DFT results

Q: What does PBEsol give for a (11-20)-oriented surface of rhombohedral YScIn2N4 in #166 (6.7 Å thick)?
A: The valence band maximum below the vacuum level is 4.06 eV.

Q: What does PBEsol give for a carbon dopant on a nitrogen site (site 6 of 6) in trigonal YAlN2 in #156 (16.7% C substitution)?
A: The lattice parameter along the a axis is 3.230 angstrom, the length of lattice vector c is 15.32 angstrom, the mean dopant–neighbour distance over the 6 closest atoms is 2.171 angstrom and the relative variation of the volume per atom is 2.135 %.